DFT results

With r²SCAN+rVV10, we obtain for the fluorinated (001) surface of monoclinic HfO2, with 7.6 bridging F per nm², after adsorbing 7.6 HF per nm² (1.05 nm² cell) (remark: a rebuilt layer, which a real surface needn't reach; from a provisional projection; the starting surface has a lower form) a bond-averaged F-Hf ICOHP for added F atoms with Hf coordination number 1 of -5.76 eV and a mean ICOBI per F–Hf bond, added F with 1 Hf neighbors of 0.63.